First-principles data

1. CaMgPd2Cu4Au2Bi2 (Cm, no. 8): r2SCAN meta-GGA magnetization M 0.00 μB per atom
2. AlRhO3 (R-3, no. 148): r2SCAN meta-GGA magnetization M 0.00 μB per atom
3. KMn2HTe2 (P4/mmm, no. 123): r2SCAN+rVV10 magnetization M 0.00 μB per atom
4. K2BaNiV2O8 (P-3m1, no. 164): r2SCAN+rVV10 (remark: the magnetic order is undecided) magnetization M 0.14 μB per atom
5. LaScP2O2N4 (C2/c, no. 15): HSE06 hybrid DFT magnetization M 0.00 μB per atom
6. Rb3TbF6 (I4/mmm, no. 139): r2SCAN meta-GGA (remark: 4f moments left out) magnetization M 0.00 μB per atom
7. ScAsSe2S (P2_1/m, no. 11): r2SCAN+rVV10 magnetization M 0.00 μB per atom
8. Ti3Ru3AsP2 (Cm): r2SCAN+rVV10 (remark: the magnetic order is undecided) magnetization M 0.00 μB per atom